Q: What does HSE06 hybrid DFT give for the (110) surface of SrH4N2 (I41/amd) (9.6 Å film)?
A: The calculated min. direct gap is 3.672 eV.

Task: estimate the MS2 result for the (110) surface of wolframite-type ScTaO4 (P2/c) (11.0 Å film).
Answer: calculated min. direct gap 3.584 eV